First-principles data

r²SCAN run on Si2N2O (space group Cmc21), Sb on Si's site, in its lowest form at each charge (remark: the supercell may bias an open shell's anisotropy; not checked against measurements) finished: strain derivative of the formation energy in charge state 0 under tensile biaxial strain in the (001) plane = -187 meV/%, formation energy change per unit tensile strain under [100] uniaxial stress, defect charge 0 = -114 meV/%
r2SCAN+rVV10 run on SrTiO₃ (perovskite, 4 f.u.) with Sc-for-Ti substitution (×1) and interstitial H (×1), lowest arrangement found, stress-free, space group P1 (remark: not checked against measurements) finished: calculated band gap E_g = 2.34 eV
HSE06 run on near-interface Al dangling bond with three N back bonds for Si₃N₄ on polar-oriented Al₀.₂₅Ga₀.₇₅N, 0.7 Å into the Al0.25Ga0.75N from interface 1, the metal face, (0001), of Al0.25Ga0.75N against Si3N4 (remark: one site in one model; one charge is only metastable; this method failed its lab check on Si and SiC) finished: 0/-1 trap level above the Al₀.₂₅Ga₀.₇₅N valence band edge = 4.01 eV, conduction band minimum of Al₀.₂₅Ga₀.₇₅N minus the (0/-1) charge transition level = -0.29 eV, thermodynamic charge-state transition energy (0/-1) measured from the valence band top of amorphous Si₃N₄ = 3.27 eV, (0/-1) charge transition level below the CBM of amorphous Si₃N₄ = 1.18 eV
r2SCAN+rVV10//rev-vdW-DF2 run on the reaction Rh(acac)(cod)* → Rh(cod)* + acac* on Rh(211), acac: acetylacetonate, cod: 1,5-cyclooctadiene (remark: this method puts whole depositions too far uphill; the slab's lower magnetic state isn't used) finished: reaction energy relative to isolated adsorbed species, without coadsorbate interactions = -1.33 eV
HSE06 ΔSCF on r2SCAN geometries run on amorphous multicomponent oxide with In, Ga and Zn cations in a mole ratio of 1:3:2, Ga atom (with a share of the trapped electrons; neighbours O at 1.85, 2.01 and 2.08 Å; nearest metal Zn at 2.57 Å; 1.59 Å from the defect) at an O vacancy holding one H (charge -1; as H on metal; the missing O was bonded to 1 In, 1 Ga and 1 Zn; nearest metals Zn at 1.5 Å, Ga at 1.6 Å, In at 2.4 Å, Ga at 3.1 Å and Zn at 3.3 Å) (remark: not checked against measurements; a learned potential made the glass; the structure isn't a minimum in HSE06; metals trap two of the electrons, and in HSE06 such forms are almost never as stable as charge +1; without the cell's charged background, about 0.2 eV higher per unit of positive charge) finished: Ga 2p XPS binding energy shift vs. the mean over Ga atoms in the defect-free film = -0.52 eV
LDA run on wurtzite-type AlN with scandium substituted on 27.1% of the cation sites, (0001) film at +1% biaxial strain, one quasi-random Al35Sc13N48 cell, single domain (remark: not checked against measurements) finished: e33 = 2.89 C/m², e31 = -0.78 C/m², e15 = -0.22 C/m², effective piezoelectric stress coefficient e31,f of a clamped film = -2.82 C/m²
CCSD(T)//ωB97X-D3(BJ) run on gas-phase dissociation BMe(OtBu) → B(OtBu) + CH3 (remark: not checked against measurements) finished: bond cleavage energy at 0 K = 2.23 eV
r2SCAN+rVV10 run on 4-atom rhodium cluster on the (111) surface of iridium, lowest form found, unreacted with the surface (remark: this method missed its lab check; a larger cell may hold a lower, longer shape) finished: −E_form per atom of the adsorbed cluster, relative to isolated adatoms (positive = stable) = 0.53 eV, energy required to detach a single atom from the cluster onto the bare surface as an isolated adatom = 0.66 eV, excess energy per atom relative to the bulk metal = 0.77 eV, average binding energy per atom of the supported cluster, free-atom reference (positive = bound) = 5.02 eV, splitting energy into 2-atom + 2-atom adsorbed clusters = 1.05 eV